r2SCAN+rVV10 gives the etch step (*O)3Si(OH) + HF(g) + NH3(g) → (*O)2SiF(OH) + *OH + NH3(g) (HF breaking the Si-O back bond, with NH3 as the proton's relay) on amorphous SiO2 terminated with free OH groups at 1.4 per nm² (at the Si atom initially coordinated to four O atoms at 1.62, 1.63, 1.65 and 1.66 Å, breaking the 1.66 Å bond, 1.45 nm² supercell) (remark: one patch of a glass that a learned potential made; one site of one small amorphous model; the surface is metastable, as it has a lower form) a ZPVE correction to ΔE_coads of the two molecules in the pre-reaction state of 0.17 eV.